Fe0.5Ga1.5O3 (R-3c), random alloy / r2SCAN+U / net spin magnetic moment per atom: 0.00 μB/atom
Ni0.125Mg0.875TiO3 (R-3), random alloy / r2SCAN+U / net spin magnetic moment per atom: 0.00 μB/atom
(V0.875Mn0.125)2O5 (Pmmn), random alloy / r2SCAN+rVV10 / net spin magnetic moment per atom: 0.00 μB/atom / excess volume relative to Vegard's law: 0.0 %
Gd0.375Sc0.625AlO3 (Pnma), random alloy / r2SCAN / net spin magnetic moment per atom: 0.00 μB/atom
Ni0.625Cr0.375O (Fm-3m), random alloy / r2SCAN+U (remark: The cell didn't keep the structure that is given, since it was strained by 9%, so its values are those of a distorted form) / net spin magnetic moment per atom: 0.00 μB/atom / excess volume relative to Vegard's law: -1.0 %
Ni0.938Cr0.062O (Fm-3m), random alloy / r2SCAN+U / net spin magnetic moment per atom: 0.00 μB/atom